Computed values

| crystal | symmetry | case | method | calculated smallest direct gap [eV] | experiment |
|---|---|---|---|---|---|
| zinc blende GaAs | #216 | [110] axis strained uniaxially by +2.4% | HSE06@PBE | 1.029 | unstrained GaAs (F-43m): band gap = 1.5 eV (0 K) |